Computed values

formula & system & theory & remark & ΔE$_f$ w.r.t. 0.375 CaTiO$_3$ + 0.625 CaHfO$_3$ (both perovskite) [meV per formula unit] \\
\hline
perovskite CaTiO3 with 5 Hf for Ti in 8 formula units & one quasi-random cell, stress-free & r2SCAN+rVV10 & not checked against measurements & 62.0 \\